| formula | case | functional | remark | lower limit of log10 of the uptake rate on Mo(110) over that on Si3N4 (400 °C) | lower limit of log10 of the uptake rate on Mo(110) over that on Si3N4 (550 °C) | upper limit of log10 of the uptake rate on Mo(110) over that on Si3N4 (400 °C) | upper limit of log10 of the uptake rate on Mo(110) over that on Si3N4 (550 °C) |
|---|---|---|---|---|---|---|---|
| bare Mo(110) vs. amorphous Si3N4, NH2 and NH densities 4.3 and 4.3 nm⁻² | initial uptake of MoCl5 after the inhibitor butanal (100 Pa; a full layer wherever it stays), under 10 Pa of precursor | transition-state theory on r²SCAN+rVV10 (no better than guessing on published processes) | this method missed its lab check on sticking probabilities; first steps on ideal surfaces, not a film's selectivity; one patch of a glass that a learned potential made; the limits are for a further step that takes 1 s or no time; the slab has a lower form; this approach missed its lab check on selectivity; uptake on Mo(110) is rough; uptake on Si3N4 may be too high | -2.6 | -4.9 | -1.4 | -1.5 |